{"compound": "orthorhombic Cd2SSe", "space_group": "Amm2", "method": "LDA", "volume [Å³ per atom]": 21.8}
{"compound": "WMoCo6", "space_group": "P-6m2", "method": "GGA-PBEsol", "volume [Å³ per atom]": 11.1}